First-principles data

Within rev-vdW-DF2, an interstitial B atom in the subsurface layers of the Co/Si-terminated CoSi(100) slab (1.3 boron atoms per nm², in the most stable of the sites lying up to 2.15 Å under the surface) (remark: this method missed its lab check on pure metals; a host atom moved far off its site; metastable, as a structure with a displaced host atom lies lower; reference state: run without spin, though it may be magnetic) is found to have an energy with respect to surface-adsorbed B of 0.40 eV.